Simulation summary

the gas-phase dissociation InCl2(Me-amd)⁻ → InCl2⁻ + Me-amd, Me-amd: N,N'-dimethylacetamidinato by ωB97M-V//ωB97X-D3(BJ) (remark: not checked against measurements) => 0 K dissociation energy 1.29 eV
Te-doped polar orthorhombic ZrO$_{2}$ (Pca2₁) with Te on 3.12% of cation sites, zero pressure, single Zr$_{31}$TeO$_{64}$ SQS realization, uniform (no nucleation or domain walls) switching through the tetragonal phase by r²SCAN+rVV10 (remark: this method missed its lab check; real films switch at far lower fields) => homogeneous-switching coercive field from the path's steepest slope, forward 13.8 MV/cm, backward-switching intrinsic E$_{c}$, from the steepest gradient of the energy–polarization path 13.3 MV/cm